First-principles data

We ran PBEsol on As<sub>2</sub>SSe<sub>3</sub>Sr (P1, triclinic) (ordering with P1 symmetry, 59% of pairs unlike) and found that its total energy with respect to the P1 configuration with 54% unlike-atom pairs is 22.23 meV per atom. We ran HSE06 on AsN<sub>3</sub>O<sub>2</sub>Si<sub>4</sub> (Cc, monoclinic) (ordering with P1 symmetry, 31% of pairs unlike) and found that its total energy with respect to the P1 configuration with 54% unlike-atom pairs is -62.49 meV per atom.